Computed values

According to r²SCAN, Pd2CuAu (P4/mmm) has a Drude plasma frequency of 6.38 eV, an rms Fermi velocity ⟨v_F²⟩^(1/2) of 7.02 ×10⁵ m/s, a bulk resistivity × electron mean free path of 9.48 ×10⁻¹⁶ Ω m², an ωp,min of 5.84 eV, a maximum Drude plasma frequency of 6.63 eV and a product of resistivity and electron mean free path along the most favourable axis of 8.33 ×10⁻¹⁶ Ω m². At the r2SCAN+rVV10 level, CaLa2Bi2 (P4/mbm) shows a Drude plasma frequency of 1.37 eV, an rms Fermi velocity ⟨v_F²⟩^(1/2) of 2.94 ×10⁵ m/s, a bulk resistivity × electron mean free path of 80.6 ×10⁻¹⁶ Ω m², an ωp,min of 1.15 eV, a maximum Drude plasma frequency of 1.47 eV and a product of resistivity and electron mean free path along the most favourable axis of 68.7 ×10⁻¹⁶ Ω m². According to r2SCAN+rVV10, KAg2AmTe4 (I4mm) has a Drude plasma frequency of 3.81 eV, an rms Fermi velocity ⟨v_F²⟩^(1/2) of 5.49 ×10⁵ m/s, a bulk resistivity × electron mean free path of 29.8 ×10⁻¹⁶ Ω m², an ωp,min of 0.31 eV, a maximum Drude plasma frequency of 4.67 eV and a product of resistivity and electron mean free path along the most favourable axis of 20.3 ×10⁻¹⁶ Ω m². At the r2SCAN+rVV10 level, Y4Bi2Sb (I-42d) shows a Drude plasma frequency of 1.08 eV, an rms Fermi velocity ⟨v_F²⟩^(1/2) of 1.76 ×10⁵ m/s, a bulk resistivity × electron mean free path of 82.8 ×10⁻¹⁶ Ω m², an ωp,min of 1.04 eV, a maximum Drude plasma frequency of 1.10 eV and a product of resistivity and electron mean free path along the most favourable axis of 81.9 ×10⁻¹⁶ Ω m². At the r²SCAN level, SrIrCuSi2 (I-4m2) shows a Drude plasma frequency of 4.98 eV, an rms Fermi velocity ⟨v_F²⟩^(1/2) of 6.48 ×10⁵ m/s, a bulk resistivity × electron mean free path of 13.5 ×10⁻¹⁶ Ω m², an ωp,min of 4.79 eV, a maximum Drude plasma frequency of 5.07 eV and a product of resistivity and electron mean free path along the most favourable axis of 12.8 ×10⁻¹⁶ Ω m². At the r²SCAN level, LaMgCu2Ga2 (P-3m1) shows a Drude plasma frequency of 4.72 eV, an rms Fermi velocity ⟨v_F²⟩^(1/2) of 5.38 ×10⁵ m/s, a bulk resistivity × electron mean free path of 12.7 ×10⁻¹⁶ Ω m², an ωp,min of 3.64 eV, a maximum Drude plasma frequency of 5.18 eV and a product of resistivity and electron mean free path along the most favourable axis of 11.1 ×10⁻¹⁶ Ω m². At the r²SCAN level, RuRhSn4 (I4/mcm) shows a Drude plasma frequency of 4.27 eV, an rms Fermi velocity ⟨v_F²⟩^(1/2) of 5.63 ×10⁵ m/s, a bulk resistivity × electron mean free path of 16.4 ×10⁻¹⁶ Ω m², an ωp,min of 3.41 eV, a maximum Drude plasma frequency of 4.65 eV and a product of resistivity and electron mean free path along the most favourable axis of 14.1 ×10⁻¹⁶ Ω m². At the r²SCAN level, Pt5AgP2 (Immm) shows a Drude plasma frequency of 3.67 eV, an rms Fermi velocity ⟨v_F²⟩^(1/2) of 4.16 ×10⁵ m/s, a bulk resistivity × electron mean free path of 17.2 ×10⁻¹⁶ Ω m², an ωp,min of 3.44 eV, a maximum Drude plasma frequency of 3.89 eV and a product of resistivity and electron mean free path along the most favourable axis of 15.6 ×10⁻¹⁶ Ω m². At the r²SCAN level, Ba2MgRh4Sn3 (P-4m2) shows a Drude plasma frequency of 3.41 eV, an rms Fermi velocity ⟨v_F²⟩^(1/2) of 4.75 ×10⁵ m/s, a bulk resistivity × electron mean free path of 20.4 ×10⁻¹⁶ Ω m², an ωp,min of 3.08 eV, a maximum Drude plasma frequency of 3.56 eV and a product of resistivity and electron mean free path along the most favourable axis of 18.2 ×10⁻¹⁶ Ω m². According to r²SCAN, Sr2MnIr4Ge3 (P-4m2) has a Drude plasma frequency of 2.70 eV, an rms Fermi velocity ⟨v_F²⟩^(1/2) of 3.93 ×10⁵ m/s, a bulk resistivity × electron mean free path of 27.9 ×10⁻¹⁶ Ω m², an ωp,min of 2.67 eV, a maximum Drude plasma frequency of 2.75 eV and a product of resistivity and electron mean free path along the most favourable axis of 26.4 ×10⁻¹⁶ Ω m². At the r²SCAN level, Pd5PtCu2 (Pbam) shows a Drude plasma frequency of 5.51 eV, an rms Fermi velocity ⟨v_F²⟩^(1/2) of 3.96 ×10⁵ m/s, a bulk resistivity × electron mean free path of 7.74 ×10⁻¹⁶ Ω m², an ωp,min of 5.33 eV, a maximum Drude plasma frequency of 5.63 eV and a product of resistivity and electron mean free path along the most favourable axis of 7.51 ×10⁻¹⁶ Ω m². According to r²SCAN, MgCu2Au8 (C2/m) has a Drude plasma frequency of 7.15 eV, an rms Fermi velocity ⟨v_F²⟩^(1/2) of 10.7 ×10⁵ m/s, a bulk resistivity × electron mean free path of 10.7 ×10⁻¹⁶ Ω m², an ωp,min of 6.94 eV, a maximum Drude plasma frequency of 7.49 eV and a product of resistivity and electron mean free path along the most favourable axis of 9.97 ×10⁻¹⁶ Ω m². According to r²SCAN, Pt12AgIn3 (P4/mmm) has a Drude plasma frequency of 4.05 eV, an rms Fermi velocity ⟨v_F²⟩^(1/2) of 3.21 ×10⁵ m/s, a bulk resistivity × electron mean free path of 10.7 ×10⁻¹⁶ Ω m², an ωp,min of 3.45 eV, a maximum Drude plasma frequency of 4.33 eV and a product of resistivity and electron mean free path along the most favourable axis of 9.41 ×10⁻¹⁶ Ω m². According to r²SCAN, Ca4LaPd5 (P4/mmm) has a Drude plasma frequency of 4.29 eV, an rms Fermi velocity ⟨v_F²⟩^(1/2) of 7.18 ×10⁵ m/s, a bulk resistivity × electron mean free path of 21.1 ×10⁻¹⁶ Ω m², an ωp,min of 4.06 eV, a maximum Drude plasma frequency of 4.40 eV and a product of resistivity and electron mean free path along the most favourable axis of 19.7 ×10⁻¹⁶ Ω m². According to r²SCAN, VNiB2 (Pnma) has a Drude plasma frequency of 2.75 eV, an rms Fermi velocity ⟨v_F²⟩^(1/2) of 2.65 ×10⁵ m/s, a bulk resistivity × electron mean free path of 18.5 ×10⁻¹⁶ Ω m², an ωp,min of 1.74 eV, a maximum Drude plasma frequency of 3.53 eV and a product of resistivity and electron mean free path along the most favourable axis of 11.9 ×10⁻¹⁶ Ω m². According to r²SCAN, VCr3As4 (P2/m) has a Drude plasma frequency of 2.78 eV, an rms Fermi velocity ⟨v_F²⟩^(1/2) of 3.54 ×10⁵ m/s, a bulk resistivity × electron mean free path of 31.5 ×10⁻¹⁶ Ω m², an ωp,min of 2.63 eV, a maximum Drude plasma frequency of 2.87 eV and a product of resistivity and electron mean free path along the most favourable axis of 28.4 ×10⁻¹⁶ Ω m². At the r²SCAN level, La6Co2Sb (Immm) shows a Drude plasma frequency of 1.98 eV, an rms Fermi velocity ⟨v_F²⟩^(1/2) of 2.31 ×10⁵ m/s, a bulk resistivity × electron mean free path of 31.3 ×10⁻¹⁶ Ω m², an ωp,min of 1.89 eV, a maximum Drude plasma frequency of 2.13 eV and a product of resistivity and electron mean free path along the most favourable axis of 27.8 ×10⁻¹⁶ Ω m². At the r2SCAN+rVV10 level, Ba2GaSnSe5 (Cmc21) shows a Drude plasma frequency of 1.57 eV, an rms Fermi velocity ⟨v_F²⟩^(1/2) of 2.99 ×10⁵ m/s, a bulk resistivity × electron mean free path of 65.4 ×10⁻¹⁶ Ω m², an ωp,min of 1.00 eV, a maximum Drude plasma frequency of 1.96 eV and a product of resistivity and electron mean free path along the most favourable axis of 52.3 ×10⁻¹⁶ Ω m². According to r²SCAN, La4NiAl (P21/m) has a Drude plasma frequency of 2.24 eV, an rms Fermi velocity ⟨v_F²⟩^(1/2) of 2.42 ×10⁵ m/s, a bulk resistivity × electron mean free path of 25.9 ×10⁻¹⁶ Ω m², an ωp,min of 1.85 eV, a maximum Drude plasma frequency of 2.52 eV and a product of resistivity and electron mean free path along the most favourable axis of 21.6 ×10⁻¹⁶ Ω m². At the r²SCAN level, TiTaGaC (P-6m2) shows a Drude plasma frequency of 3.29 eV, an rms Fermi velocity ⟨v_F²⟩^(1/2) of 4.51 ×10⁵ m/s, a bulk resistivity × electron mean free path of 22.2 ×10⁻¹⁶ Ω m², an ωp,min of 2.65 eV, a maximum Drude plasma frequency of 3.56 eV and a product of resistivity and electron mean free path along the most favourable axis of 20.6 ×10⁻¹⁶ Ω m². According to r²SCAN, Pt2Cu2Ge (R-3m) has a Drude plasma frequency of 5.84 eV, an rms Fermi velocity ⟨v_F²⟩^(1/2) of 9.65 ×10⁵ m/s, a bulk resistivity × electron mean free path of 14.1 ×10⁻¹⁶ Ω m², an ωp,min of 4.39 eV, a maximum Drude plasma frequency of 6.44 eV and a product of resistivity and electron mean free path along the most favourable axis of 11.8 ×10⁻¹⁶ Ω m². At the r2SCAN+U level, Tl2FeTiO6 (R3) shows a Drude plasma frequency of 1.01 eV, an rms Fermi velocity ⟨v_F²⟩^(1/2) of 1.79 ×10⁵ m/s, a bulk resistivity × electron mean free path of 104 ×10⁻¹⁶ Ω m², an ωp,min of 0.85 eV, a maximum Drude plasma frequency of 1.28 eV and a product of resistivity and electron mean free path along the most favourable axis of 97.2 ×10⁻¹⁶ Ω m². According to r²SCAN, La3Ag3Zn8 (Immm) has a Drude plasma frequency of 3.40 eV, an rms Fermi velocity ⟨v_F²⟩^(1/2) of 4.01 ×10⁵ m/s, a bulk resistivity × electron mean free path of 18.7 ×10⁻¹⁶ Ω m², an ωp,min of 2.45 eV, a maximum Drude plasma frequency of 4.27 eV and a product of resistivity and electron mean free path along the most favourable axis of 12.5 ×10⁻¹⁶ Ω m². At the r²SCAN level, Ag4SF3 (P2/c) shows a Drude plasma frequency of 1.60 eV, an rms Fermi velocity ⟨v_F²⟩^(1/2) of 1.83 ×10⁵ m/s, a bulk resistivity × electron mean free path of 37.7 ×10⁻¹⁶ Ω m², an ωp,min of 1.04 eV, a maximum Drude plasma frequency of 2.26 eV and a product of resistivity and electron mean free path along the most favourable axis of 20.8 ×10⁻¹⁶ Ω m².